Simulation summary

HSE06 hybrid DFT gives the (1 1 0) facet of AuO (P21/c) (7.8 Å thick layer) a calculated band gap of 0.73 eV.